r2SCAN meta-GGA gives GaNi₃Ta₂ in P6₃/mmc a density ρ of 12.73 g/cc, an E_hull (compound itself excluded from the hull) of 32 meV per atom, an E_coh per atom of 5.79 eV atom⁻¹ and a Fermi-level density of states of 0.97 per eV per atom.

r2SCAN meta-GGA predicts that Ce₂Ni₃Si₄Zn in P-4m2 has a density ρ of 6.63 g/cc, an E_hull (compound itself excluded from the hull) of 22 meV per atom, an E_coh per atom of 4.94 eV atom⁻¹ and a Fermi-level density of states of 0.70 per eV per atom.

r2SCAN meta-GGA predicts that Er₃STl in Pnma has a density ρ of 9.65 g/cc, an E_hull (compound itself excluded from the hull) of 28 meV per atom and a Fermi-level density of states of 0.50 per eV per atom.

r2SCAN meta-GGA predicts that scheelite-type AsO₄Y in I4₁/a has a density ρ of 5.40 g/cc, an E_hull (compound itself excluded from the hull) of 7 meV per atom and an E_coh per atom of 5.67 eV atom⁻¹. In experiments on AsO4Y (chernovite, I41/amd), the density is 4.866 g/cm³ (single crystal, calculated from X-ray cell).

r2SCAN meta-GGA predicts that K₂O₃Zn₂ in P2₁/c has a density ρ of 4.12 g/cc, an E_hull (compound itself excluded from the hull) of 1 meV per atom and an E_coh per atom of 3.43 eV atom⁻¹.

GGA-PBEsol gives GeHfPt in Pnma a density ρ of 14.95 g/cc, an E_hull (compound itself excluded from the hull) of 21 meV per atom and a Fermi-level density of states of 0.07 per eV per atom.

r2SCAN meta-GGA gives B20 GeRu in P2₁3 a density ρ of 10.08 g/cc, an E_hull (compound itself excluded from the hull) of 8 meV per atom and an E_coh per atom of 5.34 eV atom⁻¹.

r2SCAN meta-GGA predicts that Ag₅Al₂Mg in Fmm2 has a density ρ of 7.62 g/cc, an E_hull (compound itself excluded from the hull) of 32 meV per atom and a Fermi-level density of states of 0.26 per eV per atom.

r2SCAN meta-GGA gives Ti2Si in I4/mcm a density ρ of 4.44 g/cc, an E_hull (compound itself excluded from the hull) of -1 meV per atom, an E_coh per atom of 5.38 eV atom⁻¹ and a Fermi-level density of states of 0.43 per eV per atom.

r2SCAN meta-GGA predicts that beta-O₄TeV has a density ρ of 4.98 g/cc, an E_hull (compound itself excluded from the hull) of 7 meV per atom and an E_coh per atom of 4.90 eV atom⁻¹.

GGA-PBEsol gives GeTa in P2₁3 a density ρ of 12.82 g/cc, an E_hull (compound itself excluded from the hull) of 12 meV per atom and a Fermi-level density of states of 0.33 per eV per atom.

r2SCAN meta-GGA gives BaInSn in P-6m2 a density ρ of 5.79 g/cc, an E_hull (compound itself excluded from the hull) of 57 meV per atom, an E_coh per atom of 3.21 eV atom⁻¹ and a Fermi-level density of states of 0.49 per eV per atom.